DFT results

HSE06+D3 gives MoF5 (space group C2/m) (remark: D3 may have made this false) a Mo spin moment of 0.48 μ_B.